Calculated properties

AlInSc2N4 (#10) was studied in WC, where its m_e* equals 0.50 m_e. Within LDA, In8P7As (R3m) (remark: doubtful: the gap is so narrow that the bands may be inverted) is found to have a m_e* of 0.03 m_e. In2YCsI4Br2 (#1) was studied in r2SCAN, where its m_e* equals 1.87 m_e. Within r2SCAN, K2CdZnF6 (Fm-3m) is found to have a m_e* of 0.47 m_e. La2TeSeS (#10) was studied in HSE06+D3(BJ), where its m_e* equals 0.46 m_e. Ga2Al2SrBaO8 (#147) was studied in rMS-RPBEl, where its m_e* equals 0.39 m_e. AlIn5P6 (#115) was studied in TASK, where its m_e* equals 0.15 m_e. Within PBEsol, BaZrWO6 (P312) is found to have a m_e* of 2.21 m_e.